DFT results

HSE06 ΔSCF on r2SCAN+rVV10 geometries predicts that a surface Zr atom (bonded to 6 O, and to N of the adsorbate; 1.2 Å below the adsorbate-free surface's top heavy atom) beside the adsorbed product of the step O-Zr(NEtMe)3* + H2O → O-Zr(NEtMe)2(OH)* + HNEtMe (earlier: Zr(NEtMe)4 binds at O-H and loses NEtMe as HNEtMe) on OH-terminated m-ZrO$_2$($\bar{1}$11) (4.5 bridging OH nm⁻²) (surface coverage 0.75 nm⁻²) (remark: its lab check passed, but had no case like this; its calibration, in a metal, may not carry over; the product may have lower forms; less sure for a transition metal in a compound) has a BE(Zr 3d5/2) relative to E$_{vac}$ of the surface prior to adsorption (single-line experimental calibration) of 186.33 eV.